DFT results

HSE06 run on zinc-blende GaAs in F-43m, Si at the As position complexed with the As vacancy, charge +1, spin 1/2, about Cs symmetry, nucleus: Ga with 3 As at 2.40 Å, 4.34 Å from the atom with the most spin, mean of 2 alike (remark: this charge is never the stable one) finished: Voronoi atomic spin population ρ = 0.086 electrons, PAW-sphere s spin population of the atom = 0.002 electrons, l = 1 component of the spin population in the atom's PAW sphere = 0.030 electrons, d-orbital spin population in the atom's PAW sphere = 0.001 electrons
harmonic transition-state theory on optB88-vdW//rev-vdW-DF2 run on surface reaction CH₃CH₂OH(ads) → CH₂CH₂OH(ads) + H(ads) on Ir(111) precovered with 1.9 ethylcyclopentadienyl groups per nm², 1.61 nm² surface supercell (remark: the same calculation in rev-vdW-DF2 missed its lab check on clean surfaces' barriers; any barrier to entering the layer is left out) finished: log10(reaction probability per collision from the gas) at 300 °C, site blocking by the layer ignored = -5.8